rev-vdW-DF2 predicts that subsurface interstitial Si in stepped Rh(211) (1.4 Si atoms/nm², most stable site 2.15 to 4.3 Å deep) (remark: metastable, as a structure with a displaced host atom lies over 1 eV lower) has a vibrational frequency of Si in the fixed host (lowest of three modes) of 447 cm⁻¹, a vibrational frequency of Si in the fixed host (middle of three modes) of 457 cm⁻¹ and a vibrational frequency of Si in the fixed host (highest of three modes) of 491 cm⁻¹.